formula & space group & system & theory & remark & substitutional energy [eV] \\
\hline
CuLa3S7Si & P63, hexagonal & Bi at the S position (Bi_{S}) (site 2 of 3), 1 in 14 & DFT (LDA) & doubtful: it includes the strain energy of another functional's geometry & 4.39 \\
Pt7Sr3Zn2 & C2/m, monoclinic & In at the Zn position (In_{Zn}), 1 in 6 & hybrid DFT (HSE06) & - & 0.30 \\
hexagonal gallium monosulfide & - & Ge at the Ga position (Ge_{Ga}), 1 in 16 & PET-OMat-S+D3(BJ) (machine-learned potential) & - & 1.17 \\
In2N7Sc3Y2 & R3m, rhombohedral & O at the N position (O_{N}) (site 3 of 7), 1 in 21 & optB88-vdW & doubtful: it includes the strain energy of another functional's geometry & -2.66 \\
chalcopyrite BCuSe2 & I-42d, tetragonal & Ta at the Cu position (Ta_{Cu}), 1 in 8 & DFT (LDA) & doubtful: it includes the strain energy of another functional's geometry & 3.73 \\
AlCaGaS4 & C2/c, monoclinic & Zn at the Ga position (Zn_{Ga}), 1 in 6 & MACE-MPA-0 (machine-learned potential) & - & 0.31 \\
Ni2ZrGe2 & I4/mmm & Al substituting for Ge, 1 in 10 & DFT (r2SCAN) & - & 0.11 \\
Si3Y & I4/mmm, tetragonal & Yb at the Y position (Yb_{Y}) (site 1 of 2), 1 in 8 & hybrid DFT (HSE06) & - & 0.61 \\
KTe & P-62m & Sr substituting for K (site 1 of 2), 1 in 18 & DFT (PBEsol) & doubtful & -1.92 \\
C3P2Ti5 & R-3m, rhombohedral & O at the C position (O_{C}) (site 1 of 2), 1 in 12 & MACE-MPA-0 (machine-learned potential) & - & -3.29 \\
keatite (silicon dioxide) & - & As at the Si position (As_{Si}) (site 1 of 2), 1 in 12 & N12 & - & 6.90 \\
BiGeTe3 & P-1, triclinic & As at the Ge position (As_{Ge}), 1 in 6 & r2SCAN+SOC & doubtful: it includes the strain energy of another functional's geometry & -0.01 \\
B2 RuTi & Pm-3m, cubic & As at the Ru position (As_{Ru}), 1 in 16 & DFT (PBEsol) & - & 1.16 \\
Mg3CdO4 & Cmmm & N substituting for O (next to 1 Cd and 5 Mg), 1 in 16 & hybrid DFT (HSE06) & - & 5.56 \\
Hf3Se4Te4Ti & P3m1, trigonal & Ta at the Hf position (Ta_{Hf}) (next to 3 Se and 3 Te), 1 in 9 & r2SCAN+D3(BJ) & - & 2.12 \\
cubic cerium(IV) oxide & - & Hf at the Ce position (Hf_{Ce}), 1 in 8 & hybrid DFT (HSE06) & doubtful: it includes the strain energy of another functional's geometry & 0.85 \\